DFT results

Task: estimate the r2SCAN with HSE06 band edges result for a fluorine-on-oxygen substitution in NdMoO4Br (P-1) (on the 2i (0.19, 0.43, 0.7) site).
Answer: number of unpaired electrons per defect of charge +1 0.00 and number of unpaired electrons per defect of charge 0 1

Q: What does r2SCAN with HSE06 band edges give for N on S's site in Mg4CdS5 (I-4m2) (site 4f at 0 0.5 0.65) (remark: further charges may be stable)?
A: The number of unpaired electrons per defect of charge +3 is 0.00, the number of unpaired electrons per defect of charge +2 is 1, the number of unpaired electrons per defect of charge 0 is 1 and the number of unpaired electrons per defect of charge -1 is 0.00.

Task: estimate the r2SCAN with HSE06 band edges result for a tin-on-indium substitution in chalcopyrite In0.5Ga0.5P (remark: further charges may be stable).
Answer: number of unpaired electrons per defect of charge +1 0.00 and number of unpaired electrons per defect of charge 0 1

Q: What does r2SCAN with HSE06 band edges give for a native calcium interstitial in CaGe4O9 (C2) (remark: further charges may be stable)?
A: The number of unpaired electrons per defect of charge +2 is 0.00 and the number of unpaired electrons per defect of charge +1 is 1.

Q: What does r2SCAN with HSE06 band edges give for a zinc vacancy defect in ordered Mg0.5Zn0.5O (Pmc21) (remark: further charges may be stable)?
A: The number of unpaired electrons per defect of charge -1 is 1 and the number of unpaired electrons per defect of charge -2 is 0.00.

Q: What does r2SCAN+rVV10 with HSE06 band edges give for a native magnesium interstitial in Mg3TeSe2 (Cc) (remark: further charges may be stable)?
A: The number of unpaired electrons per defect of charge +2 is 0.00, the number of unpaired electrons per defect of charge +1 is 1 and the number of unpaired electrons per defect of charge 0 is 0.00.

Q: What does r2SCAN with HSE06 band edges give for a copper vacancy defect in Cu6TaNbSe8 (F-43m)?
A: The number of unpaired electrons per defect of charge 0 is 1 and the number of unpaired electrons per defect of charge -1 is 0.00.

Task: estimate the r2SCAN with HSE06 band edges result for a gallium-on-titanium substitution in Ti(SeO3)2 (P21/c).
Answer: number of unpaired electrons per defect of charge +1 0.00, number of unpaired electrons per defect of charge 0 1 and number of unpaired electrons per defect of charge -1 0.00